Q: What does PBEsol give for Ba2SiGeO6 in P21?
A: The mean Si-site bond distance (CN = 5) is 1.903 Å.